First-principles data

MnFe₄Co₆Ge [Imm2] was studied in r²SCAN, where its magnetic moment equals 2.08 μB/atom. K₂SBr₅Cl [I4mm] was studied in GGA-PBEsol, where its electron effective mass equals 0.32 m_e. Within r²SCAN, Bi substituting for Co in D019 MoCo3 [P63/mmc] (1 in 18) (remark: doubtful) is found to have a lattice constant a of 5.149 Å, a lattice constant c of 4.192 Å, a mean distance from the doped site to its 12 nearest neighbours of 2.682 Å and a change in volume per atom of 5.701 %. the ZnTiF₆(11-20) surface [R-3] (film 13.3 angstroms in thickness) was studied in GGA-PBEsol, where its ionization potential equals 8.68 eV. A (110)-oriented film of ZrAuZn₂ (approximately 9 Å thick, with Ga on the outermost Zn sites) was studied in HSE, where its density of states within about 0.2 eV of the Fermi level equals 0.348 states/eV per atom. Within r²SCAN, a lead atom occupying a scandium lattice site (PbSc) (site 2 of 2) in Y₂Sc₂GaN₅ [R3m] (1 of 6 replaced) is found to have a net spin moment of the cell of 1 μB and a largest spin moment on one atom of 0.192 μB. Within SCAN, Ta₃NbV [C2/m] (remark: doubtful: it includes the strain energy of another functional's geometry) is found to have a formation energy of 0.03 eV/atom. Within r²SCAN, a tin atom occupying a nickel lattice site (SnNi) in spinel Ni₂GeO₄ (with 6.25% tin) is found to have a lattice constant a of 8.286 Å, a mean distance from the doped site to its 6 nearest neighbours of 2.092 Å and a change in volume per atom of 2.351 %. Within HSE, Na₄In₃RhSe₈ [R-3m] (remark: doubtful) is found to have a hole mass (harmonic mean over directions) of 0.932 m_e. the Ni₂CuAl₅(11-20) surface [R3m] (film 5.6 angstroms in thickness) was studied in r²SCAN (remark: doubtful), where its density of states within about 0.2 eV of the Fermi level equals 0.487 states/eV per atom. Within HSE, Au₂Ag₂SnBi [I4mm] is found to have a calculated band gap of 0.00 eV. Within r²SCAN, V₆MoAl [Pm-3] is found to have a density of states within about 0.4 eV of the Fermi level of 1.000 states/eV per atom.